beta-Si₃N₄ [P6₃/m], lanthanum-for-silicon substitution (LaSi), 1E20 defects/cm3 of charge -1, La shifted off its lattice site (interstitial-like, adjacent vacancy), phonon scattering by carriers not included by r2SCAN + T-matrix and Boltzmann transport (remark: this method missed its lab check on dopants that give free carriers; the defect's scattering is probably a little low; this method makes the pure crystal's conductivity far too high) → lattice thermal conductivity at 300 K (perpendicular to c) 45.6 W/(m K), lattice thermal conductivity at 300 K (along c) 74.3 W/(m K)
clean Rh(111), N atom (bonded to O, and to 3 Rh of the surface) of intact adsorbed NO, 1.01 nm⁻² coverage by r2SCAN ΔSCF on r2SCAN+rVV10 geometries → core-level N 1s binding energy (from the Fermi level, calibrated to one measured line) 400.30 eV
diamond cubic Si [Fd-3m], Sn on Si's site next to interstitial N, charge 0, spin 1/2, about Cs symmetry, nucleus: Si with 1 N at 1.76 Å and 3 Si at 2.33 to 2.44 Å, 3.05 Å from the atom with the most spin by HSE06 (remark: sensitive to the k-mesh) → net spin on the atom (in its Voronoi cell) 0.010 electrons, net s spin on the atom (in its PAW sphere) 0.005 electrons, net p spin on the atom (in its PAW sphere) 0.002 electrons, net d spin on the atom (in its PAW sphere) 0.001 electrons
Cr atom at an interstitial site inside a suspended 2H-MoTe₂ monolayer by r2SCAN+rVV10 → most stable charge with Fermi level in mid gap 0.00 e
the gas-phase ligand exchange AlF3 + SiH2Cl2 → AlClF2 + SiH2ClF by transition-state theory with Eckart tunneling on PBE0-D3(BJ)//ωB97X-D3(BJ) (remark: not checked against measurements; overstated, as the saddle lies below the reactants) → log10 of the rate constant in cm³ molecule⁻¹ s⁻¹ (100 °C, high-pressure limit) -12.2, log10 of the rate constant in cm³ molecule⁻¹ s⁻¹ (200 °C, high-pressure limit) -12.6, log10 of the rate constant in cm³ molecule⁻¹ s⁻¹ (300 °C, high-pressure limit) -12.9, log10 of the rate constant in cm³ molecule⁻¹ s⁻¹ (400 °C, high-pressure limit) -13.0
non-crystalline In–Ga–Zn oxide with [In]:[Ga]:[Zn] = 2:1:1, O atom (bonded to 1 In, 1 Ga and 1 Zn at 1.80 to 2.17 Å), sample 3, generated by quenching, no defect introduced by LAK on r2SCAN geometries (remark: such values missed their lab check; a learned potential made the glass) → quadrupole coupling C_Q of ¹⁷O 3.63 MHz
bare CoSi2(111), ending in a Si-Co-Si trilayer, N atom (bonded to 2 C and Ti) of intact adsorbed Ti(NMe2)4, coverage 0.91 per nm² by r2SCAN ΔSCF on r2SCAN+rVV10 geometries (remark: not checked against measurements; the hole is probably overscreened in this small cell) → core-level N 1s binding-energy shift (relative to N bonded to 2 C and Ti in gaseous Ti(NMe2)4, after adding the adsorbate-free surface's work function) 0.45 eV, final-state (screening) part of the N 1s shift (relative to N bonded to 2 C and Ti in gaseous Ti(NMe2)4, after adding the adsorbate-free surface's work function) -1.90 eV
fluorinated wurtzite ZnO(10-10), with 11.9 F per nm², band of the Zn-F stretch of F bonded to two Zn (mixed with the antisymmetric Zn-F stretch of F bonded to two Zn; antisymmetric Zn-F stretch of F bonded to three Zn; one mode per cell), 1.3 nm² supercell by rev-vdW-DF2 → mean length of the stretching bonds 1.958 Å
missing nitrogen atom near the interface of Al₀.₂₅Ga₀.₇₅N coherently grown on GaN(0001), GaN (0001) Ga-face against Al₀.₂₅Ga₀.₇₅N, interface 1, 6.1 Å into Al₀.₂₅Ga₀.₇₅N, site bonded to 1 Al + 3 Ga by TASK (remark: one site in one model; a metastable level in HSE06; the same calculation in HSE06 missed its lab check) → transition level above valence band of GaN (+3/+2) 0.06 eV
Al₂NiSc [Cmcm] by GGA-PBEsol (remark: not checked against measurements) → electron-phonon coupling constant λ 0.250, transport electron-phonon coupling constant λ_tr (along a) 0.255, transport electron-phonon coupling constant λ_tr (along b) 0.318, transport electron-phonon coupling constant λ_tr (along c) 0.229, logarithmic average phonon energy ω_log 22.3 meV
aqueous conversion of [WO(C3H4O3)(OH)2(H2O)] (distorted octahedral, singlet, ligand bound by 1 alcohol O and 1 carboxyl O) to [WO2(C3H5O3)(OH)(H2O)] (octahedral, singlet, ligand bound by 1 alcohol OH and 1 carboxyl O, protonated at coordinated alcohol O), balanced by liquid water; ligand, in any protonation state: L-lactate by ωB97M-V/SMD//B3LYP-D4 with no outer waters (remark: not checked against measurements) → standard Gibbs energy change at 25 °C 10.9 kJ/mol
hexagonal GaN, iron-for-gallium substitution (FeGa), 300 K, defect conc. 1E20/cm3, q = +1, 4 unpaired e⁻, relaxation-time approx., excl. free-carrier scattering by HSE06 (partly with r2SCAN force constants) + T-matrix and Boltzmann transport (remark: the same calculation in r2SCAN missed its lab check on dopants that give free carriers; the defect's scattering is probably a little low; leaves out scattering by the defect's spin or reorientation; from a small supercell, whose images affect the defect strongly) → phonon frequency (below which 50% of the heat is carried) 2.5 THz, phonon mean free path (below which 50% of the heat is carried) 590 nm
MgF₂(110) surface, ligand transfer F* + BCl3 → Cl* + BFCl2, which hands Cl to a top Mg atom (originally bonded to 5 F), surface unit cell of 1.58 nm² by ωB97M-V//r2SCAN+rVV10 (remark: not checked against measurements; the ligand ends on another atom) → reaction energy (from the separated reactants to the separated products) -0.29 eV
gaseous IrH(PF3)4, name: hydridotetrakis(trifluorophosphine)iridium by ωB97M-V//ωB97X-D3(BJ) → change in the cation's energy on relaxing from the neutral's geometry -1.30 eV
gas-phase dissociation nPrCOOH → CH2C(O)OH + C2H5, parent molecule: butyric acid by CCSD(T)//ωB97X-D3(BJ) (remark: not checked against measurements) → bond dissociation energy at 0 K 3.64 eV
methylated a-SiO₂ slab modeling SiOCH, bearing 2.8 Si-CH₃ groups and 1.4 OH groups per nm², reaction [C7H5O2]* + Ru(EtCp)2 → EtCp* + [C7H5O2]Ru(EtCp) (Ru(EtCp)2 = bis(ethylcyclopentadienyl)ruthenium) at a full inhibitor layer of benzoic acid (bound by PhCOOH + OH* → C7H5O2* + H2O; 0.7 per nm²), 1.45 nm² surface unit cell by ωB97M-V//r2SCAN+rVV10 (remark: not checked against measurements; a higher saddle may lie on the way; from a constrained structure, not a true saddle; one patch of a glass that a learned potential made; the slab may have a lower form) → transition-state energy (relative to the separated reactants) 3.31 eV, activation barrier (from the adsorbed state) 4.22 eV
otherwise clean Si0.5Ge0.5(001)-2×1, strained to the lattice of Si (−2.0%), reaction H* + H* → H2(g) (recombinative desorption) at the two atoms of one dimer (Si-H and Si-H), 2.36 nm² cell by rev-vdW-DF2//r2SCAN+rVV10 (remark: r2SCAN+rVV10 missed its lab check on barriers; one random arrangement of the alloy) → activation barrier 2.29 eV, reverse barrier (from the adsorbed products) 0.67 eV
dissociation of WCl₂Br₂⁻ into WCl₂Br⁻ and Br in the gas phase by ωB97M-V//ωB97X-D3(BJ) (remark: not checked against measurements) → dissociation energy at 0 K 3.56 eV
orthorhombic Pca21 ZrO₂ in which La takes 12.5% of the metal sites by filling one adjacent metal plane after another normal to the a axis and 3.12% of the O atoms are removed to balance the charge, no applied stress, Zr₂₈La₄O₆₂ supercell, polarity inversion in 32 f.u. via the lowest-energy unconstrained route found by GGA-PBEsol (remark: not checked against measurements; a more distorted form of the stress-free polar phase is lower) → switching barrier 60.9 meV per formula unit
product complex of the gas-phase reaction Al(CH3CH(CH3)O)(CH3)2 + HOSiH2OSiH2OH → Al(OSiH2OSiH2OH)(CH3)2 + CH3CH(CH3)OH, singlet; path: proton relay through the neighboring OH; second reactant: a molecular model of a pair of neighbouring silanols; surface modeled: silica by r2SCAN-D4//ωB97X-D3(BJ) (remark: not checked against measurements) → enthalpy at 298 K relative to the separated reactants -162.9 kJ/mol
gas-phase reaction [Li(NEtMe)]2 → 2 Li(NEtMe) by a collision-limit estimate on PBE0-D3(BJ) (remark: not checked against measurements) → log10 of an upper bound on the high-pressure rate constant in s⁻¹ (200 °C) -6.0, log10 of an upper bound on the high-pressure rate constant in s⁻¹ (300 °C) -1.6, log10 of an upper bound on the high-pressure rate constant in s⁻¹ (400 °C) 1.5
polar orthorhombic (Pca21) Hf0.5Zr0.5O2 with Ti on 12.5% of the cation sites, (001) film at +2% biaxial strain, one quasi-random Hf14Zr14Ti4O64 cell by r2SCAN+rVV10 (remark: not checked against measurements) → lattice constant a 5.340 Å, lattice constant b 5.096 Å, lattice constant c 4.995 Å
β2 phase of the otherwise clean GaAs(001)-(2×4) surface, reaction Cl* → Cl(g) (desorption of a radical) at a surface Ga atom at the trench's edge, with a bare neighbouring As atom, 2.55 nm² surface cell by r2SCAN+rVV10 (remark: not checked against measurements; a carrier lies partly on the slab's underside) → desorption energy 2.89 eV
amorphous InGaZnO4 (cooled at 3 K/ps), In atom (bonded to 6 O; 2.50 Å from the defect) at interstitial H (charge -1; as H on metal; nearest metals Zn at 1.6 Å, Zn at 1.9 Å, In at 2.5 Å, Zn at 2.7 Å and In at 2.8 Å) by r²SCAN (remark: such values missed their lab check, which had only other elements; a learned potential made the glass; usually not the lowest form at this charge; includes a lasting rearrangement of the glass) → quadrupole coupling C_Q of ¹¹⁵In 218 MHz, field-gradient asymmetry η 0.63
Al/Zr-terminated L12 Zr3Al(100) with a flat, clean surface, primitive surface unit cell by r2SCAN + Boltzmann transport (remark: this method missed its lab check on pure metals) → diffuseness 1 - p of electron scattering (share of drift momentum lost, 0 if specular) 0.195, added resistivity times thickness per surface of a thick film 5.54 μΩ cm nm, diffuseness 1 - p of electron scattering (share of drift momentum lost, 0 if specular) (before relaxation) 0.208, added resistivity times thickness per surface of a thick film (if it were fully diffuse) 28.48 μΩ cm nm
Ta₂N [P3̄m1], Si randomly substituted for Ta, 9% of Ta sites, equivalent to 6.1 per 100 total lattice sites by GGA-PBEsol (remark: many defects may have changed form on relaxing; a cell changed shape, which a film might not allow) → root-mean-square displacement of the atoms from their lattice sites 0.20 Å, largest principal strain against the perfect crystal at equal volume (in any cell, uncertain by up to 2 points) 3.5 %
SiO₂/Al₀.₂₅Ga₀.₇₅N (polar faces), N atom (bonded to 1 H at 1.02 Å and 3 Ga at 1.93 Å; 0.9 Å into the Al0.25Ga0.75N from the interface at the N face (000-1) of Al0.25Ga0.75N) in a stack by HSE06 ΔSCF (remark: atoms' shifts narrowly missed their lab check; one small model of the interface) → core-level N 1s binding-energy shift (relative to the mean line inside the Al0.25Ga0.75N) 0.77 eV
dissociation of adsorbed HCOOH into adsorbed CHOH and O on W(110) by RPBE//rev-vdW-DF2 → activation barrier from the adsorbed reactant 0.35 eV, energy of the transition state relative to the gas-phase reactant -0.43 eV
CdF₂(111) surface, surface unit cell of 1.50 nm² by HSE06-D3(BJ)//r2SCAN+rVV10 → highest occupied level of the slab (relative to vacuum) -9.58 eV, lowest unoccupied level of the slab (relative to vacuum) -4.19 eV
HfSiO₄ [I4₁/amd], boron-for-oxygen substitution (BO) by HSE06 (remark: a charge may not be stable) → zero phonon line (hole capture at charge +2) 3.75 eV, relaxation energy (hole capture at charge +2) 2.02 eV, mean phonon energy (hole capture at charge +2) 79 meV, lower bound on the Huang Rhys factor (hole capture at charge +2) 25.4, classical barrier to nonradiative capture (hole capture at charge +2) 0.37 eV, emission peak if radiative (hole capture at charge +2) 1.73 eV
cyclo[C(CH₂CH₃)CH₂CH₂CH₂CH]* + * → cyclo[C(CH₂CH₃)CH₂CH₂CHCH]* + H* on IrAl(110) (Al/Ir-terminated) by r2SCAN+rVV10//rev-vdW-DF2 (remark: the same calculation in rev-vdW-DF2 missed its lab check) → activation barrier from the adsorbed reactant 0.71 eV, energy of the transition state relative to the gas-phase reactant -0.76 eV
product complex for the gas-phase ligand-exchange reaction MoCl₄ + SiH₂I₂ → MoCl₃I + SiH₂ClI, triplet state by PW6B95-D3(BJ)//ωB97X-D3(BJ) (remark: not checked against measurements) → enthalpy at 298 K relative to the separated reactants -37.9 kJ/mol